{"compound": "NdRbTe2", "space_group": "R-3m", "method": "HSE06", "undoped electrical conductivity over relaxation time along the a axis at 900 K [×10¹⁸ per Ω m s]": 0.00010, "intrinsic σ/τ along c at 900 K [×10¹⁸ per Ω m s]": 3.2e-05}
{"compound": "La5B4N9", "space_group": "Pbcm", "method": "r2SCAN", "La RMS displacement per axis at 0 K [angstrom]": 0.033, "B RMS displacement per axis at 0 K [angstrom]": 0.051, "N RMS displacement per axis at 0 K [angstrom]": 0.059}
{"compound": "Sn2ZnNiLa", "space_group": "P4/nmm", "method": "r2SCAN", "energy below which phonons contribute half of the electrical resistivity at 77 K [meV]": 9.3}
{"compound": "HfNF", "space_group": "P21/c", "method": "r2SCAN", "formation enthalpy [eV atom⁻¹]": -2.85}
{"compound": "K3TaO8", "space_group": "I-42m", "method": "r2SCAN", "Fröhlich coupling constant α for electrons": 8.31, "hole Fröhlich coupling constant": 14.1, "mean longitudinal optical phonon energy [meV]": 27}
{"compound": "BaSrTa2O7", "space_group": "Immm", "method": "r2SCAN", "vib. free energy (50 K) [meV atom⁻¹]": 59, "vib. free energy (100 K) [meV atom⁻¹]": 57, "vib. free energy (200 K) [meV atom⁻¹]": 45, "vib. free energy (298 K) [meV atom⁻¹]": 25, "vib. free energy (600 K) [meV atom⁻¹]": -73, "vib. free energy (1000 K) [meV atom⁻¹]": -260}
{"compound": "AlKH4P4O14", "space_group": "P-1", "system": "free carriers (electrons)", "method": "r2SCAN + spin-orbit coupling", "Seebeck coefficient (1e+18 cm⁻³ doping, 900 K) [μV K⁻¹]": -554, "Seebeck coefficient (1e+19 cm⁻³ doping, 900 K) [μV K⁻¹]": -357, "Seebeck coefficient (1e+20 cm⁻³ doping, 900 K) [μV K⁻¹]": -172}
{"compound": "La2NHTe", "space_group": "I-4m2", "method": "r2SCAN", "vib. free energy (50 K) [meV atom⁻¹]": 61, "vib. free energy (100 K) [meV atom⁻¹]": 57, "vib. free energy (200 K) [meV atom⁻¹]": 40, "vib. free energy (298 K) [meV atom⁻¹]": 14, "vib. free energy (600 K) [meV atom⁻¹]": -102, "vib. free energy (1000 K) [meV atom⁻¹]": -310}